ordered InGa$_{0.5}$Al$_{0.5}$O$_3$ (P$\bar{6}$m2, no. 187)
functional: DFT-LDA
min. optical phonon freq. at Γ (imag. as negative): 90.90 cm⁻¹

Nb4VC2N3 (Cm)
functional: PET-OMat-S (machine-learned potential)
min. optical phonon freq. at Γ (imag. as negative): 98.46 cm⁻¹